First-principles data

## t-HfO<sub>2</sub> (101) slab in vacuum (P42/nmc, 5 cation layers), indexed on a 3.6 × 3.6 × 5.2 Å cell, with 1 H2O taken up on each face per 45 Å² cell
r²SCAN on r²SCAN+rVV10 geometries results
remark: not checked against measurements
E<sub>rel</sub> w.r.t. monoclinic P21/c bulk and H<sub>2</sub>O(g) at 0 K: 337.1 meV per cation
total energy of the corresponding bulk phase relative to the bulk m-phase (P21/c): 147.5 meV per cation

## t-Hf<sub>0.5</sub>Zr<sub>0.5</sub>O<sub>2</sub> (110) slab in vacuum (P42/nmc, 6 cation layers), indexed on a 3.6 × 3.6 × 5.2 Å cell, Hf and Zr in alternate planes, with 4 H2O taken up on each face per 26 Å² cell
r²SCAN on r²SCAN+rVV10 geometries results
remark: not checked against measurements
E<sub>rel</sub> w.r.t. monoclinic P21/c bulk and H<sub>2</sub>O(g) at 0 K: -178.0 meV per cation
total energy of the corresponding bulk phase relative to the bulk m-phase (P21/c): 114.1 meV per cation

## a free-standing (111) film of 3 cation layers cut from monoclinic (P21/c) ZrO2, with 4 H2O taken up on each face per 49 Å² cell
r²SCAN+rVV10 results
remark: not checked against measurements
E<sub>rel</sub> w.r.t. monoclinic P21/c bulk and H<sub>2</sub>O(g) at 0 K: -89.1 meV per cation